{"compound": "the reaction BH3* → BH2* + H* on Mo(110) precovered with 6.2 Br per nm²", "system": "1.12 nm² cell", "method": "harmonic transition-state theory on r²SCAN+rVV10//rev-vdW-DF2", "remark": "the same calculation in rev-vdW-DF2 missed its lab check on clean surfaces' barriers; any barrier to entering the layer is left out", "log10 of the reactive sticking coefficient at 300 °C, neglecting site blocking by the layer": 0.0}
{"compound": "wurtzite ZnO", "system": "Ag atom occupying a Zn lattice site, charge +1, spin 1, about Cs symmetry, nucleus: O with 4 Zn at 1.95 to 1.98 Å, 5.1 Å from the atom with the most spin, mean of 2 alike", "method": "DD-PBE0 on HSE06 geometries", "¹⁷O hyperfine coupling (Axx + Ayy + Azz)/3 [MHz]": -1.02, "A_dip(¹⁷O) (A∥ = A_iso + 2A_dip) [MHz]": -1.77, "¹⁷O quadrupolar coupling constant CQ [MHz]": -0.53, "Voronoi spin population of the atom [electrons]": 0.019}
{"compound": "bare Ru(0001)", "system": "reaction Ru(C6H6)(chd) → C12H13Ru* + H* (by C-H scission; Ru(C6H6)(chd) = (benzene)(1,3-cyclohexadiene)ruthenium) at a full inhibitor layer of bis(dimethylamino)dimethylsilane (bound by SiMe2(NMe2)2 → SiC6H17N2* + ½ H2; 1.9 per nm²), 1.57 nm² cell", "method": "r²SCAN+rVV10", "remark": "an unconfirmed saddle; the inhibitors move aside, over an unknown barrier", "qB(reacting C, TS) from Bader charge analysis [e]": -0.25, "qB(reacting H, TS) from Bader charge analysis [e]": -0.04}
{"compound": "substitutional F at the O site in amorphous InGaZnO4 quenched at 270 K/ps", "system": "where the host O had bonds of 1.84, 2.05, 2.14 and 2.18 Å to Ga, Zn, In and Zn, respectively", "method": "r²SCAN", "remark": "a learned potential made the glass; not checked against measurements; one site in one model", "ΔE for filling V_O with ½F2 (q = 0 → +1, EF = E_CBM, negative if favorable) [eV]": -4.76, "ΔE for filling V_O with ½F2 (q = +2 → +1, EF = E_CBM, negative if favorable) [eV]": -5.49}
{"compound": "amorphous InGaZnO_x (In/Ga/Zn molar ratio 5/1/6)", "system": "In atom (bonded to 5 O; 2.73 Å from the defect) at interstitial H (charge +1; as a hydroxyl; nearest metals Zn at 2.6 Å, In at 2.7 Å, In at 2.7 Å, In at 2.9 Å and Zn at 2.9 Å)", "method": "r²SCAN", "remark": "such values missed their lab check, which had only other elements; a learned potential made the glass", "C_Q (e²qQ/h) of ¹¹⁵In [MHz]": -186, "quadrupole asymmetry parameter η": 0.85}
{"compound": "gaseous Te(NH2)⁺", "system": "triplet, cation of: amidotellurium", "method": "ωB97X-D3(BJ)", "remark": "a ground state's spin is unsure", "Te Hirshfeld charge [e]": 0.80, "sum of Hirshfeld atomic charges in the amido ligand [e]": 0.20, "Hirshfeld spin on Te": 1.64, "Hirshfeld Nα − Nβ for the amido ligand": 0.36}
{"compound": "beta-Ga2O3", "space_group": "C2/m", "system": "interstitial H next to interstitial O, charge +1, on the O site with 3 Ga at 1.84 to 1.94 Å", "method": "r²SCAN", "Q_O (Bader, single atom at r = 0.7 Å from the defect centre) [e]": -0.71, "Q_O (Bader, single atom at r = 1.7 Å from the defect centre) [e]": -1.33, "Q_O (Bader, single atom at r = 1.9 Å from the defect centre) [e]": -0.71, "Q_Ga (Bader, single atom at r = 2.3 Å from the defect centre) [e]": 1.92, "Q_Ga (Bader, single atom at r = 2.4 Å from the defect centre) [e]": 2.00, "Q_O (Bader, single atom at r = 2.5 Å from the defect centre) [e]": -1.30}
{"compound": "gaseous GeF4(SMe2)", "system": "name: (dimethyl sulfide)tetrafluorogermanium", "method": "r²SCAN-D4//ωB97X-D3(BJ)", "remark": "not checked against measurements", "vertical ionization energy [eV]": 10.25, "AIE (cation is a loosely bound fragment complex) [eV]": 8.76, "adiabatic EA (anion relaxes to weakly associated fragments) [eV]": 1.34, "VDE (anion optimizes to a loose complex of fragments) [eV]": 3.71}
{"compound": "BCl3 on the diamond (100) (2×1) reconstructed surface with each dimer atom capped by one H", "system": "molecularly adsorbed at 0.99 per nm²", "method": "r²SCAN+rVV10", "remark": "not checked against measurements", "adsorption energy, negative when adsorption is favourable [eV]": -0.33}
{"compound": "zinc telluride (ZnTe)", "space_group": "F-43m", "system": "Cd atom occupying a Zn lattice site, charge state q = 0", "method": "r²SCAN + T-matrix", "remark": "not checked against measurements; a lower structure may have been missed; this charge state may not be the stable one", "resonant frequency of phonon–defect scattering [THz]": 1.3}
{"compound": "reaction C2F5Cl(g) + e⁻ → CF2Cl⁺(g) + CF3(g) + 2e⁻", "system": "parent molecule: chloropentafluoroethane", "method": "CCSD(T)//ωB97X-D3(BJ)", "reaction threshold energy from thermochemistry at 0 K [eV]": 12.52}
{"compound": "amorphous In-Zn oxide (In:Zn = 1:1)", "system": "Zn atom (bonded to 4 O at 1.93 to 2.02 Å) (the higher in coupling of 2 such), defect-free, quenched sample 1", "method": "LAK on r²SCAN geometries", "remark": "such values missed their lab check; a learned potential made the glass", "C_Q (e²qQ/h) of ⁶⁷Zn [MHz]": 16.3}
{"compound": "barium aluminum silicide (BaAl2Si2)", "space_group": "Cmcm", "system": "r2SCAN-optimized geometry with lattice parameters a < c < b", "method": "LAK", "⟨vF⟩ [×10⁵ m/s]": 5.92}
{"compound": "OH-terminated α-quartz SiO2(0001) with 9.7 geminal OH groups per nm²", "system": "ordered monolayer of the aminosilane C10H17NSi (O-H* + R-SiMe2(NMe2) → O-SiMe2R* + HNMe2, R = phenyl), 3.25 × 10¹⁴ molecules/cm², 2 per cell", "method": "rev-vdW-DF2", "remark": "includes a rearrangement of the surface", "mean number of adsorbate–substrate bonds [per molecule]": 1, "mean bonding distance between silicon in the molecule and oxygen in the surface [Å]": 1.69}
{"compound": "wurtzite GaN with Zn on 12.5% of the cation sites and Ti on 12.5% of the cation sites", "system": "stress-free, one quasi-random Ga36Zn6Ti6N48 cell", "method": "GGA-PBEsol", "remark": "not checked against measurements", "electromechanical coupling factor kt² [%]": 2.4}
{"compound": "the gas-phase ligand exchange Ga(CH3)3 + BCl3 → Ga(CH3)2Cl + BCl2CH3", "method": "CCSD(T)//ωB97X-D3(BJ)", "remark": "not checked against measurements; its basis overbinds saddles with such heavy atoms, so the barrier is probably too low", "activation enthalpy at 298 K relative to the separated reactants on the singlet surface [kJ mol⁻¹]": 20.7}
{"compound": "SiH3(NiPr2) adsorbate on a clean TiO2(101) substrate (anatase phase)", "system": "molecularly adsorbed at 0.86 per nm²", "method": "RPBE-D3//r²SCAN+rVV10", "remark": "not checked against measurements", "adsorption energy, negative when adsorption is favourable [eV]": -0.88}
{"compound": "Si0.5Ge0.5(100)-(2×1), with one H on each dimer atom", "system": "reaction Ge-H* + Hf(NMe2)4 → Ge-Hf(NMe2)3* + HNMe2 (Hf(NMe2)4 = tetrakis(dimethylamido)hafnium), 1.22 nm² cell", "method": "r²SCAN+rVV10", "remark": "not checked against measurements; one random arrangement of the alloy", "reaction energy from the separated reactants to the adsorbed products [eV]": -1.06, "ΔE_rxn (separated reactants → separated products) [eV]": -0.33, "reaction energy between isolated reactants and isolated products, surface annealed [eV]": -0.46, "E_des of the gaseous product [eV]": 0.73}
{"compound": "reaction TaNF* → TaN* + F* on N-terminated ε-TaN(10-11)", "method": "RPBE//rev-vdW-DF2", "intrinsic activation energy of the surface step, from the adsorbed reactant [eV]": 1.01}
{"compound": "layer of C adatoms on the (100) surface of TiN with mixed N-Ti termination", "system": "supercell area of 1.07 nm²", "method": "optB88-vdW//rev-vdW-DF2", "remark": "not checked against measurements; the surface itself rearranges", "E_f per adsorbate at 5.6 nm⁻² (average, referenced to CH4(g) and H2(g)) [eV]": 3.29, "E_f per adsorbate at 9.3 nm⁻² (average, referenced to CH4(g) and H2(g)) [eV]": 3.44, "E_f per adsorbate at 11.2 nm⁻² (average, referenced to CH4(g) and H2(g)) [eV]": 3.53}
{"compound": "Y_N in free-standing monolayer h-BN", "method": "dielectric-dependent range-separated hybrid r²SCAN", "remark": "the same atoms are lower as another defect; the conduction band edge is a weakly bound state; such values missed their lab check", "donor ionization energy (0/+) [eV]": 4.24, "(-/0) level's depth below the conduction band minimum [eV]": 1.94}
{"compound": "wurtzite AlN", "system": "Ge atom occupying a N lattice site, charge 0, spin 1/2, about C1 symmetry, nucleus: Al with 3 N at 1.85 to 1.88 Å and 1 Ge at 2.28 Å, 2.28 Å from the atom with the most spin", "method": "HSE", "²⁷Al quadrupolar coupling constant [MHz]": 7.24, "η": 0.38, "Voronoi spin population of the atom [electrons]": 0.124, "s-projected spin magnetization within the atom's PAW sphere [electrons]": 0.013, "l = 1 component of the spin population in the atom's PAW sphere [electrons]": 0.041, "d-orbital spin population in the atom's PAW sphere [electrons]": 0.014}
{"compound": "SiGe (F-43m) with P replacing 0.926% of the Si atoms (2.2×10²⁰ cm⁻³)", "system": "ordered alloy, neutral dopants in a periodic supercell, undoped r2SCAN lattice parameters, without SOC", "method": "LAK on r²SCAN geometries", "remark": "the same calculation in HSE06 missed its lab check", "computed Δ(EC − EV) on doping for the host-like band edges [eV]": -0.008}
{"compound": "non-crystalline SiCN hydrogenated to 21 at.% H (cell formula Si46N32C26H28)", "system": "one H2O molecule, lowest-energy site in one cell, centered 2.14 Å from the nearest atom of the pristine glass, shortest contact H–N 2.00 Å", "method": "r²SCAN+rVV10", "remark": "not checked against measurements; the glass is a bond-switching model; for the intact gas, which may also react with the glass", "incorporation energy relative to the isolated gas species (negative if bound) [eV]": -0.76, "ZPE correction to E_sol [eV]": 0.08}